First-principles data

* Hg6TeSe5 (No. 1): PBEsol ΔE_f -0.2 eV atom⁻¹